DFT results

crystal; space group; case; theory; remark; result
the reaction Mo((CH3)3CN)2(N(CH3)2)2(g) + 6 HCHO(g) → Mo(s) + 4 C2H2(g) + 4 HCN(g) + 6 CO(g) + 15 H2(g); -; -; rev-vdW-DF2; this method missed its lab check, putting depositions too far uphill; "electronic reaction energy ΔE_r 22.83 eV; Δ_rG at 200 °C, p_i = 1 bar for every gas 4.87 eV; Δ_rG at 300 °C, p_i = 1 bar for every gas 1.88 eV; Δ_rG at 400 °C, p_i = 1 bar for every gas -1.15 eV"
Au2Ga; Cmc21; r2SCAN structure, axes a < c < b; r2SCAN+SOC; -; ballistic-limit conductance per cross-sectional area, current crossing the (111) plane 0.303 ×10¹⁵ S/m²
MgO; Fm-3m; B on Mg's site next to a vacancy of Mg, in its lowest form at each charge; HSEsol; not checked against measurements; "V_rel (q = -1, E_F = VBM) 1.4 Å^3; relaxation volume in charge state -1 with the Fermi level at the conduction band minimum -8.7 Å^3; minimum dE_f/dε over defect orientations for biaxial tensile strain in the (001) plane, q = -1, E_F at the VBM -44 meV/%; (dE_f/dε_∥)_max over orientations, (001) biaxial strain, tension positive, q = -1, E_F = E_VBM 23 meV/%; lowest slope of formation energy vs. tensile strain among defect orientations, uniaxial stress along [110], charge -1, Fermi level at the valence band maximum -47 meV/%; max ∂E_form/∂ε for [110] uniaxial stress, tension positive, maximum taken over orientations, charge state q = -1, ε_F = VBM 46 meV/%"
monoclinic HfO2; #14; cobalt interstitial defect, net magnetization 2 μB (q = +1), 1 μB (q = 0), metastable geometry for q = +1; r2SCAN meta-GGA; "the host also self-traps holes; such energies were too low in their lab check"; vertical luminescence energy for valence-band hole capture, initial defect charge 0 2.27 eV
dissociation of adsorbed MoF4 into MoF3* and F* on Si-terminated Mo3Si(110); -; -; optB88-vdW//rev-vdW-DF2; "the same calculation in rev-vdW-DF2 missed its lab check; a bond is so stretched that an adsorbate may be little more than its pieces"; energy barrier for the surface reaction from the adsorbed initial state 0.13 eV
MnCp2 adsorbed on α-cristobalite SiO2(101) with 4.9 single silanols per nm²; -; coverage 0.61 per nm², intact; ωB97M-V//r2SCAN+rVV10; the same calculation in r2SCAN+rVV10 missed its lab check; E_slab+ads − E_slab − E_ads,free -0.89 eV
RhCl(CO)2 on Si-terminated MnP-type RhSi(011), axes b < a < c; -; -; optB88-vdW//rev-vdW-DF2; the same calculation in rev-vdW-DF2 missed its lab check; "chemisorption or physisorption energy (negative if bound) -3.46 eV; formation energy relative to Rh(s), CH4(g), H2O(g), HCl(g) and H2(g) 1.33 eV"
gaseous Mn(allyl)2; -; -; PBE0-D3(BJ); a ground state's spin is unsure; "μ 1.02 D; orbital energy of the HOMO -4.87 eV; calculated ε_LUMO − ε_HOMO 3.68 eV; ZPE 364.1 kJ mol⁻¹; S°(298 K) 383 J/(mol K); ω of the strongest IR band (harmonic) 1568 cm-1"
Mo(HN(CH3)2)(N(CH3)2)2N adsorbed on Mo/N-terminated β-Mo2N(001); -; -; rev-vdW-DF2; this method missed its lab check; formation energy relative to Mo(s), CH4(g), NH3(g) and H2(g) 2.24 eV
clean Pt(111); -; "surface Pt atom (bonded to 9 Pt, and to Ru of the adsorbate; level with the adsorbate-free surface's top heavy atom; one of 2 alike) beside the adsorbed product of the step RuCp2 → Ru(C5H5)* + C5H5*, surface concentration Γ = 0.94 nm⁻²"; r2SCAN+rVV10; "the program warned about the relaxation's electronic state; the product may have lower forms"; "smallest bond length d(Pt–Pt) 2.65 angstrom; longest Pt–Pt bond length 3.13 angstrom; interatomic distance of the Pt-Ru bond (substrate to adsorbate) 2.48 angstrom"
Cu; #225; F_Cu–F_Cu defect pair, 108-site supercell, pair separation 2.53 Å, lattice-site separation 3.57 Å, 4 common host neighbors; r2SCAN meta-GGA; this method missed its lab check on indium's pairs in Cu and Ag; E_b (positive if bound) 0.419 eV
V3B4; Immm; r2SCAN structure, axes a < b < c; PBEsol + Boltzmann transport with a constant mean free path; the same calculation in r2SCAN missed its lab check; "effective carrier density derived from the magnitude of the averaged Hall coefficient at 295 K 4.39 ×10²² cm⁻³; Hall mobility at 295 K normalized to a 1 nm mean free path 1.56 cm2/V·s"
beta-Si3N4; P63/m; Sn on Si's site, neutral, 1e20 defects/cm³; PBEsol (partly with r2SCAN force constants) + T-matrix and Boltzmann transport; "the same calculation in r2SCAN missed its lab check; may not be converged in the phonon mesh; this method makes the pure crystal's conductivity far too high"; "κ_L (⊥ c, 300 K) 45.4 W/(m K); lattice contribution to the thermal conductivity in the c direction at room temperature 83.3 W/(m K)"
hafnium-doped wurtzite AlN (6.25% of the cation sites) with 2.08% compensating cation vacancies; -; zero external stress, random alloy modelled by one Al44Hf3N48 SQS, no domain walls; DFT-LDA; not checked against measurements; "piezoelectric coefficient e33 1.87 C m⁻²; piezoelectric coefficient e31 -0.63 C m⁻²; piezoelectric coefficient e15 -0.37 C m⁻²; substrate-clamped piezoelectric coefficient (e31,f) -1.32 C m⁻²"
β-Ga2O3; #12; hydrogen interstitial defect complexed with substitutional fluorine on the oxygen site, lowest-energy configuration for each charge state; r2SCAN meta-GGA; "the pair may not be bound; not checked against measurements"; "V_rel (q = +2, E_F = VBM) 3.9 Å^3; relaxation volume in charge state +2 with the Fermi level at the conduction band minimum 18.3 Å^3; dE_f/dε_∥ ((001) biaxial strain, tension positive, charge state +2, E_F = E_VBM) -65 meV/%; strain sensitivity of the charged-state formation energy at the VBM, q = +2, uniaxial tensile stress along [100], signed per unit tensile strain 0 meV/%"
isolated V⁰–Tl⁰ atom pair; -; lowest potential curve found, separated-atom asymptote set to zero; scalar-relativistic r2SCAN; "not checked against measurements; r2SCAN's free V atom has a configuration that isn't the lowest in CCSD(T); lacks spin-orbit coupling, which matters here"; "potential energy of interaction with the atoms 1.6 Å apart 16.07 eV; potential energy of interaction with the atoms 1.8 Å apart 6.480 eV; potential energy of interaction with the atoms 2 Å apart 1.886 eV; potential energy of interaction with the atoms 2.2 Å apart -0.218 eV; potential energy of interaction with the atoms 2.4 Å apart -1.083 eV"
AlCo; #221; unsupported nanowire of diameter 0.85 nm with its axis along [110], made, modeled as a periodic Al10Co10 cell of 20 atoms; RPBE on rescaled PBEsol geometries; this method missed its lab check on elements' work functions; WF 4.21 eV
amorphous Ta2O5 surface with an OH density of 4.7 nm⁻²; -; "bis(ethylcyclopentadienyl)ruthenium adsorbed on a full inhibitor layer of aniline (bound by aniline + OH* → C6H6N* + H2O; 3.9 per nm²), less one molecule per cell,, supercell area 1.27 nm², p_gas = 10 Pa"; transition-state theory on optB88-vdW//r2SCAN+rVV10; "not checked against measurements; crowded by its periodic images; one patch of a glass that a learned potential made; the slab has a lower form; with estimated vibrations"; log10 of the equilibrium fractional coverage by the intact molecule at 250 °C, ignoring reactions -6.1
interstitially incorporated Ge in amorphous Ti42C17N41; -; geometry-optimized from the largest cavities, site average; PBEsol on r2SCAN geometries; "the same calculation in r2SCAN missed its lab check; a learned potential made the glass; single hops understate the barrier to diffusion"; "E_m of the easiest single hop 0.92 eV; saddle-point solution energy of the lowest-barrier hop vs. bulk Ge 1.77 eV"
amorphous InGaZnO4; -; "O atom (neighbours Ga at 1.86 Å (which has 4 O), Ga at 1.96 Å (5 O), Zn at 2.09 Å (4 O), In at 2.61 Å (5 O); 3.42 Å from the defect) at an O vacancy holding two H (charge +1; as H2; the missing O was bonded to 2 In and 1 Ga; nearest metals In at 2.1 Å, Ga at 2.3 Å, In at 3.0 Å, Ga at 3.7 Å and Ga at 3.8 Å)"; HSE06 on r2SCAN geometries; "a learned potential made the glass; it may ionize in a larger cell; this form is never the stable one in HSE06"; "s contribution to the local spin moment in the PAW sphere 0.008 electrons; atomic p spin population (PAW sphere) 0.029 electrons"
solid Ru(C12H17O)(C5Me5) (C12H17O has SMILES C=C(C)C=C1C=C([O-])CC(C)(C)C1); -; crystalline molecular solid, P21/c symmetry, primitive-cell Z = 4; PBE0-D4//rev-vdW-DF2; the same calculation in rev-vdW-DF2 missed its lab check on differences between like compounds; "magnitude of the static lattice energy (vibrations neglected) 113.8 kJ mol⁻¹; latent heat of sublimation at 298 K, estimated by subtracting 2RT from the static energy 108.9 kJ mol⁻¹; ΔE_disp (D4 part of the static sublimation energy) 117.3 kJ mol⁻¹"
Al0.67Sc0.33N:Ga (16.7 cat%), layered hexagonal structure with the layers fixed flat; -; in-plane lattice fixed to that of wurtzite (0001) at +3% biaxial strain, one Al24Sc16Ga8N48 special quasirandom structure; r2SCAN+rVV10; -; "effective coordination number of N 4.1; average bond length of N 1.984 angstrom"
electron-impact ion-pair formation from gas-phase MgCl(SH) yielding MgCl⁺ and SH⁻; -; -; CCSD(T)//ωB97X-D3(BJ); not checked against measurements; 0 K thermochemical threshold energy 9.00 eV
amorphous TiO2 surface with an OH density of 4.1 nm⁻²; -; "reaction O-H* + Ru(tmm)(CO)3 → O-Ru(CO)3(tmm·H)* (Ru(tmm)(CO)3 = tricarbonyl(trimethylenemethane)ruthenium) at a full inhibitor layer of 3-hexyne (bound by hexyne + H* → C6H11*; 2.7 per nm²), in-plane cell area 1.46 nm²"; r2SCAN+rVV10; "not checked against measurements; one patch of a glass that a learned potential made"; "apparent barrier (transition state vs. separated reactants) 1.54 eV; activation barrier relative to the adsorbed state 2.03 eV; ΔE‡ shift of the TS level by the inhibitor (inhibited − uninhibited, best site on each) 1.25 eV; reaction energy to the adsorbed products, relative to the separated reactants 0.52 eV"